First-principles data

compound	space group	functional	calculated bandgap energy [eV]
Y5VB6C3	P3m1	r²SCAN	0.0
Th2AsON	P3m1	HSE06	1.5